DFT results

| Formula | Space group | Method | Remark | Result | experiment |
|---|---|---|---|---|---|
| ordered Cd₀.₈Zn₀.₂Te | #160 | HSE06 | - | lattice thermal conductivity along the a axis at 300 K from the Boltzmann transport equation with HSE06 4.62 W/(m K); HSE06 phonon thermal conductivity in the b direction at 300 K from Boltzmann transport theory 4.62 W/(m K); lattice thermal conductivity along the c axis at 300 K (BTE, HSE06) 4.45 W/(m K); phonon mean-free-path at a normalised accumulated thermal conductivity of 0.5 at 300 K (Peierls–Boltzmann equation, HSE06) 127.4 nm; direction-averaged LTC in the isotopically pure limit at 300 K (phonon BTE at the HSE06 level) 4.62 W/(m K); fractional four-phonon scattering rate Γ_4/Γ_tot of heat-carrying phonons at 300 K from the HSE06 Boltzmann transport equation (BTE) 20.7 % | - |
| double perovskite La₂ZnTiO₆ | - | HSE06 | - | lattice thermal conductivity along the a axis at 300 K from the Boltzmann transport equation with HSE06 3.44 W/(m K); HSE06 phonon thermal conductivity in the b direction at 300 K from Boltzmann transport theory 2.64 W/(m K); lattice thermal conductivity along the c axis at 300 K (BTE, HSE06) 3.47 W/(m K); phonon mean-free-path at a normalised accumulated thermal conductivity of 0.5 at 300 K (Peierls–Boltzmann equation, HSE06) 32.4 nm; direction-averaged LTC in the isotopically pure limit at 300 K (phonon BTE at the HSE06 level) 3.13 W/(m K); fractional four-phonon scattering rate Γ_4/Γ_tot of heat-carrying phonons at 300 K from the HSE06 Boltzmann transport equation (BTE) 6.0 % | - |
| Bi₂MgSnO₆ | #146 | HSE06 | - | lattice thermal conductivity along the a axis at 300 K from the Boltzmann transport equation with HSE06 3.74 W/(m K); HSE06 phonon thermal conductivity in the b direction at 300 K from Boltzmann transport theory 3.74 W/(m K); lattice thermal conductivity along the c axis at 300 K (BTE, HSE06) 3.81 W/(m K); phonon mean-free-path at a normalised accumulated thermal conductivity of 0.5 at 300 K (Peierls–Boltzmann equation, HSE06) 51.0 nm; direction-averaged LTC in the isotopically pure limit at 300 K (phonon BTE at the HSE06 level) 3.77 W/(m K); fractional four-phonon scattering rate Γ_4/Γ_tot of heat-carrying phonons at 300 K from the HSE06 Boltzmann transport equation (BTE) 11.6 % | - |
| CaGe(PO4)2 | C2/c | HSE06 | - | lattice thermal conductivity along the a axis at 300 K from the Boltzmann transport equation with HSE06 2.17 W/(m K); HSE06 phonon thermal conductivity in the b direction at 300 K from Boltzmann transport theory 4.81 W/(m K); lattice thermal conductivity along the c axis at 300 K (BTE, HSE06) 3.18 W/(m K); phonon mean-free-path at a normalised accumulated thermal conductivity of 0.5 at 300 K (Peierls–Boltzmann equation, HSE06) 15.8 nm; direction-averaged LTC in the isotopically pure limit at 300 K (phonon BTE at the HSE06 level) 3.43 W/(m K); fractional four-phonon scattering rate Γ_4/Γ_tot of heat-carrying phonons at 300 K from the HSE06 Boltzmann transport equation (BTE) 13.4 % | - |
| Ca₄PtO₆ | #167 | HSE06 | - | lattice thermal conductivity along the a axis at 300 K from the Boltzmann transport equation with HSE06 3.07 W/(m K); HSE06 phonon thermal conductivity in the b direction at 300 K from Boltzmann transport theory 3.07 W/(m K); lattice thermal conductivity along the c axis at 300 K (BTE, HSE06) 4.95 W/(m K); phonon mean-free-path at a normalised accumulated thermal conductivity of 0.5 at 300 K (Peierls–Boltzmann equation, HSE06) 13.9 nm; direction-averaged LTC in the isotopically pure limit at 300 K (phonon BTE at the HSE06 level) 3.71 W/(m K); fractional four-phonon scattering rate Γ_4/Γ_tot of heat-carrying phonons at 300 K from the HSE06 Boltzmann transport equation (BTE) 9.3 % | - |
| CuAlSeS | I212121 | HSE06 | - | lattice thermal conductivity along the a axis at 300 K from the Boltzmann transport equation with HSE06 4.99 W/(m K); HSE06 phonon thermal conductivity in the b direction at 300 K from Boltzmann transport theory 4.63 W/(m K); lattice thermal conductivity along the c axis at 300 K (BTE, HSE06) 5.09 W/(m K); phonon mean-free-path at a normalised accumulated thermal conductivity of 0.5 at 300 K (Peierls–Boltzmann equation, HSE06) 141.2 nm; direction-averaged LTC in the isotopically pure limit at 300 K (phonon BTE at the HSE06 level) 4.94 W/(m K); fractional four-phonon scattering rate Γ_4/Γ_tot of heat-carrying phonons at 300 K from the HSE06 Boltzmann transport equation (BTE) 14.0 % | - |
| K₂Ca₂Si₂O₇ | #162 | HSE06 | - | lattice thermal conductivity along the a axis at 300 K from the Boltzmann transport equation with HSE06 2.48 W/(m K); HSE06 phonon thermal conductivity in the b direction at 300 K from Boltzmann transport theory 2.48 W/(m K); lattice thermal conductivity along the c axis at 300 K (BTE, HSE06) 3.48 W/(m K); phonon mean-free-path at a normalised accumulated thermal conductivity of 0.5 at 300 K (Peierls–Boltzmann equation, HSE06) 6.4 nm; direction-averaged LTC in the isotopically pure limit at 300 K (phonon BTE at the HSE06 level) 2.84 W/(m K); fractional four-phonon scattering rate Γ_4/Γ_tot of heat-carrying phonons at 300 K from the HSE06 Boltzmann transport equation (BTE) 19.0 % | - |
| Cd2Si2As3P | C2 | HSE06 | - | lattice thermal conductivity along the a axis at 300 K from the Boltzmann transport equation with HSE06 8.49 W/(m K); HSE06 phonon thermal conductivity in the b direction at 300 K from Boltzmann transport theory 9.09 W/(m K); lattice thermal conductivity along the c axis at 300 K (BTE, HSE06) 9.83 W/(m K); phonon mean-free-path at a normalised accumulated thermal conductivity of 0.5 at 300 K (Peierls–Boltzmann equation, HSE06) 333.6 nm; direction-averaged LTC in the isotopically pure limit at 300 K (phonon BTE at the HSE06 level) 9.32 W/(m K); fractional four-phonon scattering rate Γ_4/Γ_tot of heat-carrying phonons at 300 K from the HSE06 Boltzmann transport equation (BTE) 13.1 % | - |
| Ca₂GeO₄ | #164 | HSE06 | - | lattice thermal conductivity along the a axis at 300 K from the Boltzmann transport equation with HSE06 2.96 W/(m K); HSE06 phonon thermal conductivity in the b direction at 300 K from Boltzmann transport theory 2.96 W/(m K); lattice thermal conductivity along the c axis at 300 K (BTE, HSE06) 6.57 W/(m K); phonon mean-free-path at a normalised accumulated thermal conductivity of 0.5 at 300 K (Peierls–Boltzmann equation, HSE06) 13.4 nm; direction-averaged LTC in the isotopically pure limit at 300 K (phonon BTE at the HSE06 level) 4.23 W/(m K); fractional four-phonon scattering rate Γ_4/Γ_tot of heat-carrying phonons at 300 K from the HSE06 Boltzmann transport equation (BTE) 10.2 % | Ca2GeO4 (cunyite, Pnma): thermal conductivity = 0.03 W/(cm K) (298 K, Cr4+-doped laser crystal) |
| Ba2CdS3 | Pnma | HSE06 | - | lattice thermal conductivity along the a axis at 300 K from the Boltzmann transport equation with HSE06 1.25 W/(m K); HSE06 phonon thermal conductivity in the b direction at 300 K from Boltzmann transport theory 1.90 W/(m K); lattice thermal conductivity along the c axis at 300 K (BTE, HSE06) 1.00 W/(m K); phonon mean-free-path at a normalised accumulated thermal conductivity of 0.5 at 300 K (Peierls–Boltzmann equation, HSE06) 20.8 nm; direction-averaged LTC in the isotopically pure limit at 300 K (phonon BTE at the HSE06 level) 1.39 W/(m K); fractional four-phonon scattering rate Γ_4/Γ_tot of heat-carrying phonons at 300 K from the HSE06 Boltzmann transport equation (BTE) 8.5 % | - |
| La3InTe2 | Immm | HSE06 | without scattering by electrons; metallic, and in good metals electrons carry most of the heat; the lattice part leaves out scattering by electrons, so may be too high | lattice thermal conductivity along the a axis at 300 K from the Boltzmann transport equation with HSE06 11.73 W/(m K); HSE06 phonon thermal conductivity in the b direction at 300 K from Boltzmann transport theory 19.31 W/(m K); lattice thermal conductivity along the c axis at 300 K (BTE, HSE06) 11.61 W/(m K); direction-averaged LTC in the isotopically pure limit at 300 K (phonon BTE at the HSE06 level) 14.39 W/(m K); maximum directional lattice thermal conductivity κ_lat at T = 300 K (BTE with HSE06 force constants) 19.31 W/(m K) | - |
| SbO(AsO4) | P212121 | HSE06 | - | lattice thermal conductivity along the a axis at 300 K from the Boltzmann transport equation with HSE06 7.14 W/(m K); HSE06 phonon thermal conductivity in the b direction at 300 K from Boltzmann transport theory 2.67 W/(m K); lattice thermal conductivity along the c axis at 300 K (BTE, HSE06) 3.65 W/(m K); phonon mean-free-path at a normalised accumulated thermal conductivity of 0.5 at 300 K (Peierls–Boltzmann equation, HSE06) 34.5 nm; direction-averaged LTC in the isotopically pure limit at 300 K (phonon BTE at the HSE06 level) 4.51 W/(m K); fractional four-phonon scattering rate Γ_4/Γ_tot of heat-carrying phonons at 300 K from the HSE06 Boltzmann transport equation (BTE) 18.5 % | - |